Computed values

With DFT (PBE), we obtain for BaPbTiSnO6 [F-43m] a highest Gamma-point phonon wavenumber of the calculated cell of 739.2 cm-1.

Calculations on PbGe [F-43m] with PET-OMAD-S (machine-learned potential) yield a highest Gamma-point phonon wavenumber of the calculated cell of 179.9 cm-1.